Calculated properties

When Na3LaNd2Te6 (sodium lanthanum neodymium telluride) (C2/m) is calculated with HSE06 hybrid DFT (remark: 4f levels left out), the calculated lowest direct bandgap is 2.30 eV, the calculated band gap with SOC is 1.55 eV and the calculated minimum direct band gap with spin-orbit coupling is 2.18 eV. When ScHfB4 (scandium hafnium boride) (P6/mmm) is calculated with r2SCAN meta-GGA, the unscreened Drude ħω_p is 5.50 eV, the lowest principal unscreened plasma frequency is 5.42 eV, the lowest plasmon excitation energy is 1.43 eV, the spectral width of the transmission window above the plasmon is 0.00 eV, the fraction of incident sunlight absorbed by an opaque specimen is 50 % and the daylight transmittance of a 10 nm film is 34 %.